First-principles data

crystal; space group; system; observed; functional; remark; calculated energy band gap [eV]
La3Ag2NiGa2Sn; Imm2; -; -; HSE06; -; 0.00
NbRe2S3Se3; P3m1; -; -; HSEsol; -; 0.00
Cu3I2ClBr6; C2/m; -; -; HSE06; -; 0.00
TiTaSTe3; P3m1; -; -; HSEsol; -; 0.00
ordered Mg0.5Cd0.5S; P3m1; -; -; GLLB-SC; -; 3.63
CsCrAs2S7; C2; -; -; HSE06; not the ground state; 2.51
InAlO3; R3c; -; -; DD-r²SCANH; -; 5.14
rock-salt CaO; Fm-3m; -; band gap = 7.0 eV; PBEsol; -; 3.55
HfTiGe; P4/nmm; on the lattice of HfTiSi; -; HSE06; -; 0.00
C16H8N2; P-1; at 1.5 GPa; -; r²SCANh; -; 1.98
Ir2CoPt; P4mm; spins up-up-down-down; -; LDA; -; 0.00
KScPb2O6; P4/mmm; at 6 GPa; -; r2SCAN; -; 0.00